An O atom (bonded to 2 In and 1 Ga; 3.53 Å from the defect) at interstitial H (charge -1; as a hydroxyl; nearest metals Ga at 2.6 Å, Zn at 2.6 Å, Zn at 2.8 Å, In at 2.9 Å and In at 3.1 Å) in amorphous form of InGaZnO4 was studied in HSE06 on r²SCAN geometries (remark: such values missed their lab check; a learned potential made the glass; metals trap two of the electrons, and in HSE06 such forms are almost never as stable as charge +1), where its C_Q (e²qQ/h) of ¹⁷O equals 5.78 MHz.

Within DFT-r2SCAN, an O atom (bonded to 2 In, 1 Ga and 1 Zn at 1.88 to 2.31 Å) in non-crystalline In–Ga–Zn oxide with [In]:[Ga]:[Zn] = 5:1:6 (pristine, quenched model 4) (remark: such values missed their lab check; a learned potential made the glass) is found to have a C_Q (e²qQ/h) of ¹⁷O of -2.42 MHz and an EFG asymmetry parameter η of 0.21.